{"compound": "Ba₂Pt₆BGe", "space_group": "R3̄m, #166", "method": "r²SCAN", "electronic DOS in a window of about ±0.4 eV centered on the Fermi energy [states/eV per atom]": 0.322}
{"compound": "HfNi₂Si₂", "space_group": "I4/mmm, #139", "system": "(100)-oriented surface, 7.4 Å film", "method": "GGA-PBEsol", "workfunction [eV]": 4.76}
{"compound": "MgZnPb₄Sn₄Te₁₀", "space_group": "Pm, #6", "method": "GGA-PBEsol", "remark": "doubtful: the cell and its end members may not have kept one structure", "enthalpy of mixing ΔH_mix from the R3m end members MgPb₂Sn₂Te₅ and ZnPb₂Sn₂Te₅ [meV/atom]": 15.57}
{"compound": "WCr₂", "space_group": "P6₃/mmc, #194", "system": "(101̄0)-oriented surface, 4.1 Å film", "method": "r²SCAN", "electronic DOS in a window of about ±0.2 eV centered on the Fermi energy [states/eV per atom]": 1.104}